Simulation summary

Q: What does r²SCAN give for a (100)-oriented surface of monoclinic InGaZrSn<sub>4</sub>O<sub>13</sub> (C2/m, #12)?
A: The surface energy per unit area is 1.12 J/m².

Q: What does r²SCAN give for a (2-1-16)-oriented surface of rhombohedral BaCaMgMoO<sub>6</sub> (R3, #146)?
A: The surface energy per unit area is 1.17 J/m².

Q: What does GGA-PBEsol give for a (110)-oriented surface of orthorhombic ScTa<sub>3</sub>C<sub>3</sub> (Cmcm, #63)?
A: The surface energy per unit area is 2.56 J/m².

Task: estimate the r2SCAN+rVV10 result for a (031)-oriented surface of orthorhombic In<sub>6</sub>AsP<sub>5</sub> (C222, #21).
Answer: surface energy per unit area 0.82 J/m²